Calculated properties

Calculations on LaSc5O9 (Cm) ([010] axis strained uniaxially by -1.6%) with DFT-r2SCAN yield a cell volume per atom of 11.9 Å³ per atom.